MoPdPt (Cmme), 2 + 2 superlattice / r²SCAN / calculated E_gap: 0.00 eV
GeP (germanium monophosphide), isolated sheet, parallel-stacked bilayer, P on top of P / HISS / calculated E_gap: 1.90 eV
Au2HfHgLi2 (Cm, No. 8) / r2SCAN+SOC / calculated E_gap: 0.00 eV
KAgBr2 (P4/mmm), 1 + 1 superlattice / GW (G₀W₀@PBE) / calculated E_gap: 2.49 eV
AgCuMg4Ru2 (P4/mmm, No. 123), superlattice with a 3 + 3 repeat / HSE06 / calculated E_gap: 0.00 eV
CsGdSSe (P2/m, No. 10), superlattice with a 1 + 1 repeat / HSE12s / calculated E_gap: 2.43 eV
CsPRbSbZn2 (P3m1, No. 156), superlattice with a 1 + 1 repeat / HSE06 (remark: doubtful: differences from other cells or methods may come from unequal k-meshes, smearings or other settings) / calculated E_gap: 0.41 eV
NZnZr2 (Cmcm, No. 63) / r2SCAN+SOC / calculated E_gap: 0.00 eV
Si4N4SO (Cm) / r²SCAN / calculated E_gap: 5.21 eV
GeN2SnTi6 (C2/m, No. 12), superlattice with a 2 + 2 repeat / HSE06 / calculated E_gap: 0.00 eV
BiMg2SbSr2 (P4/nmm, No. 129), superlattice with a 2 + 2 repeat / HSE06 / calculated E_gap: 0.00 eV
HfS8VW2 (Pmm2, No. 25), superlattice with a 1 + 1 repeat / PBEsol+DMFT / calculated E_gap: 0.00 eV
NiY (P6_3/mmc, No. 194) / HSE06 / calculated E_gap: 0.00 eV
Hf3PdPtZr3 (R-3, No. 148), superlattice with a 2 + 2 repeat / HSE06 / calculated E_gap: 0.00 eV
Ru4SiV2Zn (P4/nmm, No. 129), superlattice with a 2 + 2 repeat / AM05 / calculated E_gap: 0.00 eV
perovskite-type rubidium niobate (Amm2, No. 38) / HSE06 / calculated E_gap: 4.03 eV
Sc4CuAuZnAl (R-3m), 2 + 2 superlattice / r²SCAN / calculated E_gap: 0.00 eV
Bi2Eu4O (I4/mmm, No. 139) / r²SCAN / calculated E_gap: 0.00 eV
Fe2SeSi (Cmcm, No. 63) / HSE06 / calculated E_gap: 0.00 eV
rocksalt hafnium mononitride (Fm-3m, No. 225) / HSE06 / calculated E_gap: 0.00 eV [experiment: band gap = 0 eV (a metal, no gap)]
FIrSe (P3m1, No. 156) / DD-r2SCANH / calculated E_gap: 2.19 eV
Cd2Nb4TiZr (Pmmm, No. 47), superlattice with a 2 + 2 repeat / HSE06 / calculated E_gap: 0.00 eV
CoFeSc4 (I422, No. 97) / PBEsol / calculated E_gap: 0.00 eV
CdAlPd2 (Fm-3m) / vdW-DF2 / calculated E_gap: 0.00 eV